First-principles data

Crystal, Case, Theory, Remark, Result
reduced-density amorphous InGaZnO4 (ρ = 4.75 g cm⁻³), "O atom (bonded to 1 In and 2 Ga; 3.52 Å from the defect) at interstitial H (charge +1; as a hydroxyl; nearest metals Zn at 2.4 Å, Zn at 2.4 Å, Ga at 2.7 Å, In at 2.9 Å and Zn at 3.4 Å)", LAK on r²SCAN geometries, such values missed their lab check; a learned potential made the glass, quadrupole coupling C_Q of ¹⁷O 5.24 MHz
amorphous In-Ga-Zn oxide (In:Ga:Zn = 2:1:1), "O atom (bonded to 2 In and 1 Ga; 2.97 Å from the defect) at an O vacancy holding one H (charge -1; as H on metal; the missing O was bonded to 3 In and 1 Ga; nearest metals In at 1.8 Å, In at 2.4 Å, Ga at 2.6 Å, In at 3.5 Å and In at 3.6 Å)", HSE06 on r²SCAN geometries, "such values missed their lab check; a learned potential made the glass; it may ionize in a larger cell; metals trap two of the electrons, and in HSE06 such forms are almost never as stable as charge +1; includes a lasting rearrangement of the glass", quadrupole coupling C_Q of ¹⁷O 5.30 MHz
amorphous In-Ga-Zn oxide (In:Ga:Zn = 2:1:2), "O atom (bonded to 2 In and 2 Zn; 2.63 Å from the defect) at an O vacancy holding one H (charge -1; as H on metal; the missing O was bonded to 3 In and 1 Ga; nearest metals Ga at 1.6 Å, In at 2.2 Å, In at 2.4 Å, In at 2.5 Å and Ga at 3.4 Å)", LAK on r²SCAN geometries, "such values missed their lab check; a learned potential made the glass; it may ionize in a larger cell; metals trap two of the electrons, and in HSE06 such forms are almost never as stable as charge +1; includes a lasting rearrangement of the glass", quadrupole coupling C_Q of ¹⁷O -1.66 MHz
amorphous In-Ga-O with In:Ga = 3:1, "O atom (bonded to 4 In; 3.85 Å from the defect) at interstitial H (charge -1; as H on metal; nearest metals In at 1.8 Å, In at 2.0 Å, Ga at 2.8 Å, In at 3.0 Å and Ga at 3.1 Å)", r2SCAN meta-GGA, such values missed their lab check; a learned potential made the glass; usually not the lowest form at this charge, quadrupole coupling C_Q of ¹⁷O 2.44 MHz; field-gradient asymmetry η 0.68
amorphous In-Ga-Zn oxide (In:Ga:Zn = 2:2:1), "O atom (bonded to 3 Ga at 1.91 to 1.97 Å), defect-free, quenched sample 5", r2SCAN meta-GGA, such values missed their lab check; a learned potential made the glass, quadrupole coupling C_Q of ¹⁷O 4.83 MHz; field-gradient asymmetry η 0.44
amorphous In-Zn-O with In:Zn = 5:1, "O atom (bonded to 3 In and 1 Zn; 3.11 Å from the defect) at an O vacancy (charge +2; the missing O was bonded to 1 In and 2 Zn; nearest metals In at 2.4 Å, Zn at 2.4 Å, Zn at 2.7 Å, In at 3.6 Å and In at 3.7 Å)", r2SCAN meta-GGA, such values missed their lab check; a learned potential made the glass, quadrupole coupling C_Q of ¹⁷O -1.98 MHz; field-gradient asymmetry η 0.57
amorphous In-Ga-Zn-O (In:Ga:Zn = 3:1:1), "O atom (bonded to 4 In at 2.10 to 2.37 Å), quenched structure 3, no defects", r2SCAN meta-GGA, such values missed their lab check; a learned potential made the glass, quadrupole coupling C_Q of ¹⁷O 1.91 MHz; field-gradient asymmetry η 0.83
amorphous In-Ga-Zn-O (In:Ga:Zn = 1:3:2), "O atom (bonded to 3 In and 1 Ga; 3.87 Å from the defect) at an O vacancy (charge +2; the missing O was bonded to 1 In and 3 Ga; nearest metals Ga at 2.2 Å, In at 2.3 Å, Ga at 2.5 Å, Ga at 2.6 Å and Ga at 3.0 Å)", LAK on r²SCAN geometries, such values missed their lab check; a learned potential made the glass, quadrupole coupling C_Q of ¹⁷O -3.20 MHz
amorphous In-Ga-Zn oxide (In:Ga:Zn = 5:1:3), "O atom (bonded to 2 In and 1 Zn; 3.07 Å from the defect) at an O vacancy (charge 0; the missing O was bonded to 1 Ga and 2 Zn; nearest metals Ga at 1.6 Å, Zn at 1.7 Å, Zn at 1.7 Å, Zn at 3.0 Å and Zn at 3.2 Å)", r2SCAN meta-GGA, such values missed their lab check; a learned potential made the glass, quadrupole coupling C_Q of ¹⁷O 5.72 MHz; field-gradient asymmetry η 0.51
amorphous In-Ga-Zn oxide (In:Ga:Zn = 3:1:2), "O atom (bonded to 2 In, 1 Ga and 1 Zn at 1.82 to 2.31 Å), defect-free, quenched sample 5", LAK on r²SCAN geometries, such values missed their lab check; a learned potential made the glass, quadrupole coupling C_Q of ¹⁷O 2.79 MHz
amorphous Ga-Zn-O with Ga:Zn = 1:1, "O atom (bonded to 2 Ga and 1 Zn; 3.69 Å from the defect) at interstitial H (charge +1; as a hydroxyl; nearest metals Ga at 2.3 Å, Zn at 2.3 Å, Ga at 2.4 Å, Ga at 2.6 Å and Zn at 2.8 Å)", r2SCAN meta-GGA, such values missed their lab check; a learned potential made the glass, quadrupole coupling C_Q of ¹⁷O 5.24 MHz; field-gradient asymmetry η 0.40
amorphous In2O3, "O atom (bonded to 4 In; 2.64 Å from the defect) at interstitial H (charge -1; as a hydroxyl; nearest metals In at 2.5 Å, In at 2.5 Å, In at 2.6 Å, In at 2.8 Å and In at 2.8 Å)", LAK on r²SCAN geometries, "such values missed their lab check; a learned potential made the glass; it may ionize in a larger cell; metals trap two of the electrons, and in HSE06 such forms are almost never as stable as charge +1; includes a lasting rearrangement of the glass", quadrupole coupling C_Q of ¹⁷O -3.61 MHz